First-principles data

PBEsol + a Boltzmann size-effect model gives B19 MoRh [Pmma, no. 51] (single-crystalline, (010) top surface, I ∥ [100], specularity parameter p = 0 at all surfaces) (remark: not checked against measurements; its bulk resistivity comes from a calculation that missed its lab check; the lattice has imaginary phonons at 295 K in one or more functionals) a square-wire resistivity at 295 K (5 nm wide) of 21.3 μΩ cm, a square-wire resistivity at 295 K (10 nm wide) of 16.5 μΩ cm and a square-wire resistivity at 295 K (20 nm wide) of 13.9 μΩ cm. r²SCAN + a Boltzmann size-effect model predicts that Sc3MgRu2 intermetallic [P4/mmm, no. 123] (single-crystalline, (110) top surface, I ∥ [1-10], specularity parameter p = 0 at all surfaces) (remark: not checked against measurements; its bulk resistivity comes from a calculation that missed its lab check) has a square-wire resistivity at 295 K (5 nm wide) of 38.8 μΩ cm, a square-wire resistivity at 295 K (10 nm wide) of 25.4 μΩ cm and a square-wire resistivity at 295 K (20 nm wide) of 18.7 μΩ cm. r²SCAN + a Boltzmann size-effect model predicts that Os [P63/mmc] (averaged over orientations, single crystal with fully diffuse surfaces) (remark: not checked against measurements) has a square-wire resistivity at 295 K (5 nm wide) of 19.1 μΩ cm, a square-wire resistivity at 295 K (10 nm wide) of 13.1 μΩ cm, a square-wire resistivity at 295 K (20 nm wide) of 10.2 μΩ cm and a square-wire resistivity at 295 K (50 nm wide) of 8.48 μΩ cm. r²SCAN + spin-orbit coupling + a Boltzmann size-effect model gives L12 NbRu3 (orientation-averaged, single crystal, diffuse surface scattering (p = 0)) (remark: not checked against measurements; its bulk resistivity comes from a calculation that missed its lab check) a square-wire resistivity at 295 K (5 nm wide) of 23.7 μΩ cm, a square-wire resistivity at 295 K (10 nm wide) of 18.4 μΩ cm, a square-wire resistivity at 295 K (20 nm wide) of 15.8 μΩ cm and a square-wire resistivity at 295 K (50 nm wide) of 14.2 μΩ cm. r²SCAN + spin-orbit coupling + a Boltzmann size-effect model predicts that nickel zinc antimonide (NiZnSb) [F-43m, no. 216] (orientation-averaged, single crystal, diffuse surface scattering (p = 0)) (remark: not checked against measurements; its bulk resistivity comes from a calculation that missed its lab check) has a square-wire resistivity at 295 K (5 nm wide) of 27.7 μΩ cm, a square-wire resistivity at 295 K (10 nm wide) of 17.8 μΩ cm, a square-wire resistivity at 295 K (20 nm wide) of 12.7 μΩ cm and a square-wire resistivity at 295 K (50 nm wide) of 9.76 μΩ cm. RPBE + a Boltzmann size-effect model predicts that TiPt8 intermetallic [I4/mmm, no. 139] (orientation-averaged, single crystal, diffuse surface scattering (p = 0)) (remark: not checked against measurements; its bulk resistivity comes from a calculation that missed its lab check) has a square-wire resistivity at 295 K (5 nm wide) of 29.7 μΩ cm, a square-wire resistivity at 295 K (10 nm wide) of 21.5 μΩ cm, a square-wire resistivity at 295 K (20 nm wide) of 17.2 μΩ cm and a square-wire resistivity at 295 K (50 nm wide) of 14.7 μΩ cm. RPBE + a Boltzmann size-effect model gives AgAuZn2 intermetallic [Fm-3m, no. 225] (orientation-averaged, single crystal, diffuse surface scattering (p = 0)) (remark: not checked against measurements; its bulk resistivity comes from a calculation that missed its lab check) a square-wire resistivity at 295 K (5 nm wide) of 25.7 μΩ cm, a square-wire resistivity at 295 K (10 nm wide) of 17.0 μΩ cm, a square-wire resistivity at 295 K (20 nm wide) of 12.6 μΩ cm and a square-wire resistivity at 295 K (50 nm wide) of 10.0 μΩ cm. r²SCAN + a Boltzmann size-effect model predicts that CrB-type yttrium monosilicide [Cmcm, no. 63] (single-crystalline, (011) top surface, in-plane current with I ⟂ [100], specularity parameter p = 0 at all surfaces) (remark: not checked against measurements; its bulk resistivity comes from a calculation that missed its lab check) has a square-wire resistivity at 295 K (5 nm wide) of 104 μΩ cm, a square-wire resistivity at 295 K (10 nm wide) of 68.0 μΩ cm and a square-wire resistivity at 295 K (20 nm wide) of 50.4 μΩ cm. r²SCAN + a Boltzmann size-effect model gives lanthanum osmium silicide (LaOs2Si2) [I4/mmm, no. 139] (single-crystalline, (100) top surface, in-plane current with I ⟂ [010], specularity parameter p = 0 at all surfaces) (remark: not checked against measurements; its bulk resistivity comes from a calculation that missed its lab check) a square-wire resistivity at 295 K (5 nm wide) of 27.9 μΩ cm, a square-wire resistivity at 295 K (10 nm wide) of 19.1 μΩ cm and a square-wire resistivity at 295 K (20 nm wide) of 14.9 μΩ cm. r²SCAN + a Boltzmann size-effect model gives LuNi2Si2 [I4/mmm] ((101) top surface, current in that plane and perpendicular to [010], single crystal with fully diffuse surfaces) (remark: not checked against measurements; its bulk resistivity comes from a calculation that missed its lab check) a square-wire resistivity at 295 K (5 nm wide) of 26.7 μΩ cm, a square-wire resistivity at 295 K (10 nm wide) of 19.6 μΩ cm and a square-wire resistivity at 295 K (20 nm wide) of 16.1 μΩ cm. r²SCAN + a Boltzmann size-effect model gives Ru2Al3 intermetallic [I4/mmm, no. 139] (single-crystalline, (101) top surface, in-plane current with I ⟂ [010], specularity parameter p = 0 at all surfaces) (remark: not checked against measurements; its bulk resistivity comes from a calculation that missed its lab check) a square-wire resistivity at 295 K (5 nm wide) of 99.3 μΩ cm, a square-wire resistivity at 295 K (10 nm wide) of 58.6 μΩ cm and a square-wire resistivity at 295 K (20 nm wide) of 38.6 μΩ cm. PBEsol + a Boltzmann size-effect model predicts that half-Heusler MgPdSb (orientation-averaged, single crystal, diffuse surface scattering (p = 0)) (remark: not checked against measurements; its bulk resistivity comes from a calculation that missed its lab check) has a square-wire resistivity at 295 K (5 nm wide) of 31.9 μΩ cm, a square-wire resistivity at 295 K (10 nm wide) of 20.7 μΩ cm, a square-wire resistivity at 295 K (20 nm wide) of 15.1 μΩ cm and a square-wire resistivity at 295 K (50 nm wide) of 11.8 μΩ cm. r²SCAN + a Boltzmann size-effect model gives delta-Ni2Al3 [P-3m1] ((10-11) top surface, current along [-12-10], single crystal with fully diffuse surfaces) (remark: not checked against measurements; its bulk resistivity comes from a calculation that missed its lab check) a square-wire resistivity at 295 K (5 nm wide) of 26.1 μΩ cm, a square-wire resistivity at 295 K (10 nm wide) of 15.5 μΩ cm and a square-wire resistivity at 295 K (20 nm wide) of 9.91 μΩ cm. r²SCAN + a Boltzmann size-effect model gives TiRe intermetallic [Pm-3m, no. 221] (single-crystalline, (111) top surface, in-plane current with I ⟂ [10-1], specularity parameter p = 0 at all surfaces) (remark: not checked against measurements; its bulk resistivity comes from a calculation that missed its lab check) a square-wire resistivity at 295 K (5 nm wide) of 18.8 μΩ cm, a square-wire resistivity at 295 K (10 nm wide) of 12.7 μΩ cm and a square-wire resistivity at 295 K (20 nm wide) of 9.53 μΩ cm. r²SCAN + a Boltzmann size-effect model gives calcium nickel nitride [P4_2/mmc, no. 131] (single-crystalline, (001) top surface, I ∥ [100], specularity parameter p = 0 at all surfaces) (remark: not checked against measurements; its bulk resistivity comes from a calculation that missed its lab check) a square-wire resistivity at 295 K (5 nm wide) of 6.79 μΩ cm, a square-wire resistivity at 295 K (10 nm wide) of 4.77 μΩ cm and a square-wire resistivity at 295 K (20 nm wide) of 3.73 μΩ cm. PBEsol + a Boltzmann size-effect model gives B2 ruthenium aluminide [Pm-3m, no. 221] (orientation-averaged, single crystal, diffuse surface scattering (p = 0)) (remark: not checked against measurements; its bulk resistivity comes from a calculation that missed its lab check) a square-wire resistivity at 295 K (5 nm wide) of 17.7 μΩ cm, a square-wire resistivity at 295 K (10 nm wide) of 12.0 μΩ cm, a square-wire resistivity at 295 K (20 nm wide) of 9.07 μΩ cm and a square-wire resistivity at 295 K (50 nm wide) of 7.43 μΩ cm.